According to r2SCAN, P in dilute solid solution in GaZr<sub>4</sub>C<sub>3</sub> (space group P6<sub>3</sub>/mmc) has a P solution enthalpy of -2.25 eV, a P solution enthalpy at saturation of 0.20 eV and a V(cell with one P solute) − V(pristine cell) of -5.3 Å^3.
According to r2SCAN, a dilute P solute in HfZr5N5 (space group C2/m) has a P solution enthalpy of -0.87 eV, a P solution enthalpy at saturation of 2.52 eV and a V(cell with one P solute) − V(pristine cell) of 13.7 Å^3.
At the r2SCAN level, a dilute P solute in fluorite-type CoSi2 (space group Fm-3m) shows a P solution enthalpy of -0.27 eV, a P solution enthalpy at saturation of 0.18 eV and a V(cell with one P solute) − V(pristine cell) of -1.1 Å^3.
At the r2SCAN level, P in dilute solid solution in B20 CoSi (space group P2<sub>1</sub>3) shows a P solution enthalpy of -0.42 eV, a P solution enthalpy at saturation of 0.68 eV, a V(cell with one P solute) − V(pristine cell) of -0.5 Å^3 and an enthalpy of solution at saturation relative to that from the pure element of 1.11 eV.
At the r2SCAN level, P in dilute solid solution in PtGe<sub>64</sub> (space group R-3m) shows a P solution enthalpy of 0.33 eV, a P solution enthalpy at saturation of 1.01 eV, a V(cell with one P solute) − V(pristine cell) of 3.1 Å^3 and an enthalpy of solution at saturation relative to that from the pure element of 0.68 eV.